Computed values

DFT-r2SCAN predicts that the metal atom (of those within 4 Å) whose 1s level changes most at an O vacancy (charge +2) in InGaZnO4 in the amorphous phase (remark: such values missed their lab check; a learned potential made the glass; some sites include a lasting rearrangement of the glass) has a size of the quadrupole coupling C_Q of ⁶⁷Zn (mean over 36 sites where that is Zn) of 35.9 MHz, a size of the quadrupole coupling C_Q of ⁶⁷Zn (lowest of 36 sites where that is Zn) of 11.1 MHz, a size of the quadrupole coupling C_Q of ⁶⁷Zn (highest of 36 sites where that is Zn) of 58.4 MHz, a scatter (1σ) of the size of the quadrupole coupling C_Q of ⁶⁷Zn (over 36 sites where that is Zn) of 14.2 MHz, a size of the quadrupole coupling C_Q of ⁶⁷Zn (mean over the 13 sites where it's bonded to 3 O) of 50.5 MHz and a size of the quadrupole coupling C_Q of ⁶⁷Zn (mean over the 23 sites where it's bonded to 4 O) of 27.7 MHz.
LAK on r2SCAN geometries predicts that the nearest metal to an H on metal at two interstitial H from a split H2 (charge 0) in amorphous In-Zn oxide (In:Zn = 2:1) (remark: such values missed their lab check; a learned potential made the glass) has a size of the quadrupole coupling C_Q of ⁶⁷Zn (mean over 4 sites where that is Zn) of 18.5 MHz, a size of the quadrupole coupling C_Q of ⁶⁷Zn (lowest of 4 sites where that is Zn) of 15.4 MHz, a size of the quadrupole coupling C_Q of ⁶⁷Zn (highest of 4 sites where that is Zn) of 22.2 MHz and a scatter (1σ) of the size of the quadrupole coupling C_Q of ⁶⁷Zn (over 4 sites where that is Zn) of 3.4 MHz.
LAK on r2SCAN geometries gives the nearest metal to an H on metal at an O vacancy holding one H (charge +1) in amorphous Ga-Zn oxide (Ga:Zn = 1:5) (remark: such values missed their lab check; a learned potential made the glass; some sites include a lasting rearrangement of the glass) a size of the quadrupole coupling C_Q of ⁶⁷Zn (mean over 12 sites where that is Zn) of 19.1 MHz, a size of the quadrupole coupling C_Q of ⁶⁷Zn (lowest of 12 sites where that is Zn) of 3.9 MHz, a size of the quadrupole coupling C_Q of ⁶⁷Zn (highest of 12 sites where that is Zn) of 32.7 MHz, a scatter (1σ) of the size of the quadrupole coupling C_Q of ⁶⁷Zn (over 12 sites where that is Zn) of 7.5 MHz, a size of the quadrupole coupling C_Q of ⁷¹Ga (mean over 10 sites where that is Ga) of 12.9 MHz and a size of the quadrupole coupling C_Q of ⁷¹Ga (lowest of 10 sites where that is Ga) of 7.1 MHz.